When NaCrF6 (Fm-3m) is calculated with BLYP, the spin polarisation near the Fermi level is 99.74 % and the largest spin moment on one atom is 0.949 μB. We ran PBEsol on the (110) surface plane of AlNiPt2Co2 (P4mm) (7.6 Å film) (remark: doubtful) and found that its spin polarisation near the Fermi level is -46.61 %. When a Si substitutional on Ga (SiGa) in Ga2Ti6C (Fm-3m) (1 in 8) is calculated with PBEsol (remark: doubtful: the average over energy may be far from the value at the Fermi level itself, and can even change the other way), the spin polarisation near the Fermi level is -1.04 %. We ran BEEF-vdW on a (0001) surface slab of Bi2Ti6N (about 14 Å thick (on the ordered crystal's own axes), with Sb for the outermost Bi) and found that its spin polarisation near the Fermi level is 0.65 % and its largest spin moment on one atom is 0.487 μB. We ran PBEsol on an Y substitutional on Zr (YZr) (site 1 of 2) in Co5Zr4Hf (P4/mmm) (1 in 16) (remark: doubtful: the average over energy may be far from the value at the Fermi level itself, and can even change the other way) and found that its spin polarisation near the Fermi level is -1.89 %. We ran optB86b-vdW on a Si substitutional on Al (SiAl) (site 3 of 4) in Al2Cu3Ni (P3m1) (25% Si) and found that its spin polarisation near the Fermi level is -8.94 % and its largest spin moment on one atom is 0.274 μB. We ran OFR2 on a neutral native vanadium interstitial in VMo3S6Se2 (Cm) (24-atom cell) and found that its spin polarisation near the Fermi level is 11.05 %, its net spin moment of the cell is 2.695 μB and its largest spin moment on one atom is 2.105 μB. We ran PBEsol on a neutral vacancy on the Li sublattice (VLi) (site 3 of 6) in CuMnLi14O9 (P3) (25-atom cell) (remark: doubtful) and found that its spin polarisation near the Fermi level is 57.30 % and its net spin moment of the cell is 3.003 μB. We ran r²SCAN on the (311) surface plane of L12 Pd3Fe (4.6 Å film) (remark: doubtful) and found that its spin polarisation near the Fermi level is -37.02 %. When a (0001) surface slab of dicobalt triselenide (about 10 Å thick, with Mn for the outermost Co) is calculated with PBEsol, the spin polarisation near the Fermi level is 3.38 %. We ran rev-vdW-DF2 on MoLa4SeS2Te8 (Cm) and found that its spin polarisation near the Fermi level is -10.63 % and its largest spin moment on one atom is 0.677 μB. When the (100) surface plane of CrNb4N5 (I4/m) (10.3 Å film) is calculated with r²SCAN, the spin polarisation near the Fermi level is 14.25 % and the largest spin moment on one atom is 2.982 μB. We ran r²SCAN on the (101) surface plane of Al5PdCo4 (P4/mmm) (11.0 Å film) (remark: doubtful) and found that its spin polarisation near the Fermi level is 25.88 %. When Cd substituting for Al in Sc2Co3Al (R-3m) (1 in 4) is calculated with v2-sregTM, the spin polarisation near the Fermi level is -34.01 %, the net spin moment of the cell is 13.51 μB and the largest spin moment on one atom is 1.330 μB. We ran rVV10 on Cd substituting for V in 1T-VSe2 (P-3m1) (1 in 9) (remark: doubtful) and found that its spin polarisation near the Fermi level is 13.63 %, its net spin moment of the cell is 1.187 μB and its largest spin moment on one atom is 0.665 μB. We ran r²SCAN on Mo2BaO6 (P-31m) and found that its spin polarisation near the Fermi level is 95.35 % and its largest spin moment on one atom is 0.998 μB. We ran PBEsol on Y6CuBi2 (P31m) and found that its spin polarisation near the Fermi level is -2.21 % and its largest spin moment on one atom is 0.221 μB. We ran HSE06 on the (100) surface plane of CoLuH3 (Cmcm) (5.3 Å film) (remark: doubtful) and found that its spin polarisation near the Fermi level is -1.03 %. When NiPt6W (P4/mmm) is calculated with MS0 (remark: doubtful), the spin polarisation near the Fermi level is -25.25 % and the largest spin moment on one atom is 1.278 μB. When Ta substituting for V in MgV2Ga4 (I4/mmm) (1 in 8) is calculated with r2SCAN+D3(BJ) (remark: doubtful), the spin polarisation near the Fermi level is -0.45 %, the net spin moment of the cell is 0.592 μB and the largest spin moment on one atom is 1.991 μB. We ran r²SCAN on the (110) surface of CoPd3 (P4/mmm) (3.8 Å film) (remark: doubtful) and found that its spin polarisation near the Fermi level is -68.68 %. We ran r²SCAN on the (100) surface plane of Ni2PtCo (I-4m2) (3.6 Å film) and found that its spin polarisation near the Fermi level is -66.34 % and its largest spin moment on one atom is 2.206 μB. We ran HSE06 on the (100) surface of FePt3Ga (C2/c) (6.5 Å film) (remark: doubtful) and found that its spin polarisation near the Fermi level is 18.46 %. We ran PBEsol on a Cu substitutional on Ir (CuIr) in AlCoIrTi (F-43m) (1 in 8) (remark: doubtful: the average over energy may be far from the value at the Fermi level itself, and can even change the other way) and found that its spin polarisation near the Fermi level is 33.66 %.